Simulation summary

monoclinic HfSe₃(101)/orthorhombic ZnSb(100) heterointerface by r2SCAN+rVV10 with HSE06 band edges => hole barrier from HfSe₃ into ZnSb -0.172 eV
trigonal MgI₂(0001)/B1 MgO(100) heterointerface by r2SCAN+rVV10 with HSE06 band edges => hole barrier from MgI₂ into MgO -0.296 eV, electron barrier from MgO into MgI₂ -2.85 eV
orthorhombic ScAlN₂(010) [wurtzite (10-10)]/rhombohedral Al₂O₃(01-12) heterointerface, fit 2 by r2SCAN+rVV10 with HSE06 band edges => hole barrier from ScAlN₂ into Al₂O₃ 2.86 eV, electron barrier from Al₂O₃ into ScAlN₂ -1.12 eV
monoclinic MgWO₄(010)/tetragonal CdZnTe₂(100) [zincblende (110)] heterointerface by r2SCAN+rVV10 with HSE06 band edges => hole barrier from MgWO₄ into CdZnTe₂ -2.62 eV, electron barrier from CdZnTe₂ into MgWO₄ 0.665 eV
P-43m Cu3TaS4(110) on F-43m BN(110) by r2SCAN+rVV10 with HSE06 band edges => hole barrier from Cu₃TaS₄ into BN 1.67 eV, electron barrier from BN into Cu₃TaS₄ -1.27 eV
monoclinic LaTaO₄(100)/hexagonal Si₃N₄(10-10) heterointerface by r2SCAN+rVV10 with HSE06 band edges => hole barrier from LaTaO₄ into Si₃N₄ -2.93 eV, electron barrier from Si₃N₄ into LaTaO₄ -3.72 eV
C2/c VS4(010) on P21/m HfSe3(001) by r2SCAN+rVV10 with HSE06 band edges => hole barrier from VS₄ into HfSe₃ -0.131 eV, electron barrier from HfSe₃ into VS₄ 0.601 eV
hexagonal AlN(10-10)/orthorhombic YAlO₃(110) heterointerface by r2SCAN+rVV10 with HSE06 band edges => hole barrier from AlN into YAlO₃ 1.24 eV, electron barrier from YAlO₃ into AlN -0.474 eV
rhombohedral CuRhO₂(10-14)/spinel Ag₂MoO₄(110) heterointerface by r2SCAN+rVV10 with HSE06 band edges => hole barrier from CuRhO₂ into Ag₂MoO₄ -0.0988 eV, electron barrier from Ag₂MoO₄ into CuRhO₂ -1.30 eV
tetragonal SnO(001)/tetragonal Sr₂ZnN₂(001) heterointerface by r2SCAN+rVV10 with HSE06 band edges => hole barrier from SnO into Sr₂ZnN₂ -0.0609 eV, electron barrier from Sr₂ZnN₂ into SnO -1.44 eV
cubic CdS(110)/hexagonal AgCoO₂(10-10) heterointerface by r2SCAN+rVV10 with HSE06 band edges => hole barrier from CdS into AgCoO₂ -0.239 eV, electron barrier from AgCoO₂ into CdS -0.924 eV
NaCl-type NaH(100)/triclinic HfZrO₄(101) [baddeleyite (-101)] heterointerface by r2SCAN+rVV10 with HSE06 band edges => hole barrier from NaH into HfZrO₄ 0.709 eV, electron barrier from HfZrO₄ into NaH 0.237 eV
tetragonal CuInS₂(110)/cubic LuNiSb(110) heterointerface by r2SCAN+rVV10 with HSE06 band edges => hole barrier from CuInS₂ into LuNiSb -0.952 eV, electron barrier from LuNiSb into CuInS₂ -0.108 eV
P-3m1 SnS2(0001) on Fm-3m Xe(111) by r2SCAN+rVV10 with HSE06 band edges => hole barrier from SnS₂ into Xe 0.646 eV, electron barrier from Xe into SnS₂ -4.04 eV
trigonal CaSb₂O₆(10-11)/orthorhombic InGaN₂(010) [wurtzite (10-10)] heterointerface, fit 3 by r2SCAN+rVV10 with HSE06 band edges => hole barrier from CaSb₂O₆ into InGaN₂ -2.42 eV, electron barrier from InGaN₂ into CaSb₂O₆ 0.793 eV
HfO₂(010) [Pbca]/hexagonal CdSe(11-20) heterointerface by r2SCAN+rVV10 with HSE06 band edges => hole barrier from HfO₂ into CdSe -2.46 eV, electron barrier from CdSe into HfO₂ 2.09 eV
Fm-3m HfO2(110) on I4/m XeIF7(112) by r2SCAN+rVV10 with HSE06 band edges => hole barrier from HfO₂ into XeIF₇ 1.24 eV, electron barrier from XeIF₇ into HfO₂ 1.98 eV
tetragonal ZnGa₂S₄(100)/hexagonal GaN(11-20) heterointerface by r2SCAN+rVV10 with HSE06 band edges => hole barrier from ZnGa₂S₄ into GaN 0.246 eV, electron barrier from GaN into ZnGa₂S₄ 0.619 eV
t-ZrO₂(100)/cubic GaP(100) heterointerface by r2SCAN+rVV10 with HSE06 band edges => hole barrier from ZrO₂ into GaP -3.36 eV, electron barrier from GaP into ZrO₂ 0.117 eV
cubic RbF(100)/cubic perovskite RbCaF₃(100) heterointerface by r2SCAN+rVV10 with HSE06 band edges => hole barrier from RbF into RbCaF₃ 0.0920 eV, electron barrier from RbCaF₃ into RbF -0.883 eV
tetragonal Li₂CN₂(100)/tetragonal SnO₂(110) heterointerface by r2SCAN+rVV10 with HSE06 band edges => hole barrier from Li₂CN₂ into SnO₂ 1.88 eV, electron barrier from SnO₂ into Li₂CN₂ 3.95 eV
P-4m2 Ga2AsP(001) [zincblende (100)] on P63/mmc MoSe2(0001) by r2SCAN+rVV10 with HSE06 band edges => hole barrier from Ga₂AsP into MoSe₂ 0.641 eV, electron barrier from MoSe₂ into Ga₂AsP 0.999 eV
tetragonal Ba₂CaWO₆(112)/cubic HfO₂(110) heterointerface, fit 2 by r2SCAN+rVV10 with HSE06 band edges => hole barrier from Ba₂CaWO₆ into HfO₂ -0.253 eV, electron barrier from HfO₂ into Ba₂CaWO₆ -1.44 eV
cubic GaAs(110)/α-SrTa₂O₆(001) heterointerface, fit 2 by r2SCAN+rVV10 with HSE06 band edges => hole barrier from GaAs into SrTa₂O₆ 3.70 eV, electron barrier from SrTa₂O₆ into GaAs 0.207 eV
C-type Tm₂O₃(110)/cubic InP(110) heterointerface by r2SCAN+rVV10 with HSE06 band edges (remark: 4f levels left out) => hole barrier from Tm₂O₃ into InP -2.02 eV, electron barrier from InP into Tm₂O₃ 2.24 eV
monoclinic Te₂O₅(001)/trigonal Mg₃Sb₂(01-11) heterointerface, fit 4 by r2SCAN+rVV10 with HSE06 band edges => hole barrier from Te₂O₅ into Mg₃Sb₂ -2.50 eV, electron barrier from Mg₃Sb₂ into Te₂O₅ 0.320 eV
tetragonal MgAs₄(101)/hexagonal BeO(10-10) heterointerface by r2SCAN+rVV10 with HSE06 band edges => hole barrier from MgAs₄ into BeO 3.49 eV, electron barrier from BeO into MgAs₄ -4.71 eV
orthorhombic BaZnOS(010)/cubic GaAs(100) heterointerface by r2SCAN+rVV10 with HSE06 band edges => hole barrier from BaZnOS into GaAs -1.91 eV, electron barrier from GaAs into BaZnOS 0.163 eV
Imma MgB7(011) on I4/mmm Ba2ZnN2(110) by r2SCAN+rVV10 with HSE06 band edges => hole barrier from MgB₇ into Ba₂ZnN₂ 0.277 eV, electron barrier from Ba₂ZnN₂ into MgB₇ 1.25 eV
monoclinic Mg₃P₂O₈(011)/cubic BN(110) heterointerface by r2SCAN+rVV10 with HSE06 band edges => hole barrier from Mg₃P₂O₈ into BN -1.62 eV, electron barrier from BN into Mg₃P₂O₈ -0.172 eV
trigonal SrZn₂P₂(0001)/cubic HfO₂(111) heterointerface by r2SCAN+rVV10 with HSE06 band edges => hole barrier from SrZn₂P₂ into HfO₂ 3.69 eV, electron barrier from HfO₂ into SrZn₂P₂ -0.298 eV
I4/m CsAgO(110) on I-42d ZnSnSb2(101) by r2SCAN+rVV10 with HSE06 band edges => hole barrier from CsAgO into ZnSnSb₂ -2.75 eV, electron barrier from ZnSnSb₂ into CsAgO -0.383 eV